Task: estimate the LC-ωPBE-D3(BJ)/SMD//B3LYP-D4 result for H3PO4-mediated In–N bond scission in the InN model cluster In(OH)2(H2O)-NHIn(OH)2(H2O) in water (explicit solvation by 3 extra H2O, etchant conc. 1 M, alternate mechanism to the lowest found, via initial addition of the new ligand to the metal) (remark: this method missed its lab check; the metal has fewer neighbors than in many solids, so may react far more easily than its film; the metal may hold too few waters; ωB97M-V's barriers on metals are below measured ones; forms with a further bridge, which can be much lower, were left out).
Answer: Gibbs free energy of activation ΔG‡ at 25 °C for the greatest climb from the reactants or any previously reached minimum 90.2 kJ/mol

Q: What does DD-PBE0 on HSE06 geometries give for a vacancy of O in beta-Ga2O3 [C2/m] (charge +1, spin 1/2, on the O site with 3 Ga at a mean 1.91 Å, about Cs symmetry, nucleus: O with 3 Ga at 1.84 to 1.96 Å, 3.55 Å from the atom with the most spin, mean of 2 alike) (remark: this charge is never the stable one)?
A: The Fermi contact hyperfine coupling a_iso of ¹⁷O is -11.1 MHz, the axial component of the ¹⁷O hyperfine tensor, (A∥ − A_iso)/2 is -1.93 MHz, the electric quadrupole interaction constant eQV_zz/h of O-17 is 5.71 MHz and the ∫(ρ↑ − ρ↓) dV over the atom's Voronoi cell is 0.015 electrons.

Q: What does transition-state theory on optB88-vdW//r²SCAN+rVV10 (no better than guessing on published processes) give for the initial uptake of HfCl4 after the inhibitor butanoic acid (100 Pa; a full layer wherever it stays) on bare W(110) against amorphous Si3N4 having 4.3 NH2 and 4.3 NH sites per nm² (gas-phase precursor at a pressure of 10 Pa) (remark: r2SCAN+rVV10 missed its lab check on sticking probabilities; first steps on ideal surfaces, not a film's selectivity; one patch of a glass that a learned potential made; the limits are for a further step that takes 1 s or no time; the slab has a lower form; this approach missed its lab check on selectivity; uptake on Si3N4 is rough; uptake on W(110) is rough)?
A: The lower bound on log10 of the ratio of uptake rates, W(110) to Si3N4, at 150 °C is 0.5, the lower bound on log10 of the ratio of uptake rates, W(110) to Si3N4, at 250 °C is -1.9, the lower bound on log10 of the ratio of uptake rates, W(110) to Si3N4, at 350 °C is -3.5, the upper bound of log_10(r_W(110)/r_Si3N4), r = uptake rate, at 150 °C is 8.8, the upper bound of log_10(r_W(110)/r_Si3N4), r = uptake rate, at 250 °C is 8.2 and the upper bound of log_10(r_W(110)/r_Si3N4), r = uptake rate, at 350 °C is 7.7.

Q: What does LDA give for layered hexagonal (held flat) GaN with Zn on 25% of the cation sites and Si on 25% of the cation sites (stress-free, one quasi-random Ga24Zn12Si12N48 cell) (remark: not checked against measurements)?
A: The lattice constant a is 3.235 Å and the c-axis lattice constant is 4.588 Å.

Q: What does harmonic transition-state theory on r²SCAN+rVV10//rev-vdW-DF2 give for the reaction HfCl* + H* → Hf* + HCl* on Si-terminated HfSi(210) (axes b < c < a) (remark: the same calculation in rev-vdW-DF2 missed its lab check on barriers; freeing the products takes more than this barrier; no saddle, and the path may rise further; a reactant or product has no intact minimum)?
A: The log₁₀(k1/s⁻¹), forward step, per site with θ = 1 for each adsorbed reactant, T = 200 °C is -15.7, the log₁₀(k1/s⁻¹), forward step, per site with θ = 1 for each adsorbed reactant, T = 300 °C is -10.4 and the log₁₀(k1/s⁻¹), forward step, per site with θ = 1 for each adsorbed reactant, T = 400 °C is -6.7.

Task: estimate the r²SCAN on r²SCAN+rVV10 geometries result for a C atom (bonded to 3 H and C; one of 4 alike) of intact adsorbed Si(OEt)4 on clean CoSi2(111) with the surface stacking sequence Si/Co/Si (areal coverage of 0.91 per square nanometer) (remark: the hole is probably overscreened in this small cell).
Answer: final-state Bader charge of C, including the core-hole charge -1.11 e and Bader electrons gained by the adsorbate upon core-hole creation (overestimates the charge transfer) 0.40

Q: What does r²SCAN-D4//PBE0-D3(BJ) give for the gas-phase reaction AlH2Me → AlH + CH4 (remark: not checked against measurements)?
A: The enthalpy of reaction at 298 K is 130.0 kJ/mol.

Q: What does RPBE give for a single molybdenum adatom on Ru(0001) whose surface layer is a quarter Zn (remark: the same calculation in r2SCAN+rVV10 missed its lab check on metal adatoms; the added element's arrangement is assumed)?
A: The adsorption energy relative to the free atom (negative = bound) is -4.972 eV.

Task: estimate the r²SCAN+rVV10 result for SiH3 on clean α-Al2O3(0001) (coverage 0.73 per nm², reacted: split into SiH2 (on O) and H (on Al), 1 Si-H bond opened) (remark: not checked against measurements; other products may be lower).
Answer: energy change on reactive adsorption of the gas-phase molecule (negative if exothermic) -1.60 eV

Q: What does rev-vdW-DF2 give for solid C12H24Si3 (SMILES C[Si](C)(C)C#C[Si](C)(C)C#C[Si](C)(C)C) (molecular crystal, space group Fdd2, 2 formula units per primitive cell)?
A: The ρ_calc is 1.018 g/cm^3, the smallest unit cell dimension is 5.774 Å, the length of the second-longest crystallographic axis is 18.428 Å and the length of the longest crystallographic axis is 30.987 Å.

Q: What does r²SCAN+rVV10//rev-vdW-DF2 give for Si3H8_ads → SiH3SiHSiH3_ads + H_ads on silicon-terminated tetragonal WSi2(112) (remark: the same calculation in rev-vdW-DF2 missed its lab check)?
A: The activation barrier relative to the adsorbed reactant is 0.32 eV and the transition-state energy relative to the gas-phase reactant is -0.20 eV.

Task: estimate the r2SCAN result for Pd_{Si} in alpha-quartz SiO2 [P3_221] (total spin moment of 1 μB in the -1 charge state and 0 μB in the -2 charge state, with a metastable structure in the -2 charge state) (remark: a lower electronic state was found; a lower state was found; such values missed their lab check).
Answer: structural relaxation energy of the q = -1 state from the atomic positions of the q = -2 state 1.23 eV and structural relaxation energy of the q = -2 state from the atomic positions of the q = -1 state 1.22 eV

Task: estimate the CCSD(T)//ωB97X-D3(BJ) result for the gas-phase ion-pair formation e⁻ + InEtCl2 → InCl2⁻ + C2H5⁺ + e⁻ (remark: not checked against measurements).
Answer: thermochemical reaction threshold ΔE(0 K) 7.27 eV

Task: estimate the HSE06 result for Os_{C} in cubic diamond (C) (overall spin moment 0 μB when the defect charge is 0, 1 μB when it is -1).
Answer: (0/-1) acceptor level above the valence band 5.07 eV and (0/-1) acceptor level below the conduction band 0.22 eV

Q: What does r²SCAN on r²SCAN+rVV10 geometries give for a Mg atom (bonded to 7 C, and to 2 N of the surface) of intact adsorbed MgCp2 on Si(100)-(2×1), with one NH2 and one H on each dimer, and every NH2 on the same side of the row (coverage 0.85 per nm²) (remark: partly dissociated, with a bond stretched by over 18%)?
A: The Mg Bader charge (ground state) is 1.67 e, the final-state Bader charge of Mg, including the core-hole charge is 2.07 e and the Bader electrons gained by the adsorbate upon core-hole creation (overestimates the charge transfer) is 0.21.

Task: estimate the r2SCAN result for a vacancy of S next to interstitial H in 2H-WS2 [P63/mmc] (2H polytype, at the measured lattice, charge +1) (remark: such values missed their lab check, which had only other elements).
Answer: mean initial-state W 4f binding energy shift of 3 atoms at 2.2 Å from the defect centre, relative to the pristine crystal 0.67 eV, initial-state S 2p core-level binding energy shift relative to the pristine crystal for an atom 2.9 Å from the defect center 0.44 eV, mean initial-state S 2p binding energy shift of 6 atoms at 3.1 Å from the defect centre, relative to the pristine crystal 0.47 eV, mean initial-state S 2p binding energy shift of 3 atoms at 3.8 Å from the defect centre, relative to the pristine crystal 0.17 eV, mean initial-state W 4f binding energy shift of 2 atoms at 3.8 Å from the defect centre, relative to the pristine crystal 0.46 eV and mean initial-state S 2p binding energy shift of 5 atoms at 4.2 Å from the defect centre, relative to the pristine crystal 0.55 eV